DFT results

r²SCAN gives a H interstitial defect (H(i)) in Re3B (Cmcm, #63) a binding energy of one added H atom of -0.31 eV, a volume that one added H atom takes up of 2.6 Å³ and a change of the cell's net moment with one H atom added of 0.00 μB.
r2SCAN+rVV10 predicts that Na7Ga9S16 (P1) has a volume of 21.4 Å³/atom.
r2SCAN+rVV10 predicts that Sn2Se3 (C2/m) has a density of 5.89 g/cm³, an energy above competing phases of 50 meV/atom, a cohesive energy of 3.41 eV/atom and a states at Fermi level of 0.38 per eV per atom.
r²SCAN gives In5Cd2LiAs4Te4 (P-42_1m, #113) a calculated band gap of 0.10 eV.